Crystal	Symmetry	Case	Theory	Result
LiCaRuGa3	#160	-0.75% biaxial strain in the (0001) plane	PET-OMAD-S (machine-learned potential)	V/N 17.0 Å³ per atom
In2AlBP4	#38	-	DFT (r2SCAN)	calculated lowest direct bandgap 0.547 eV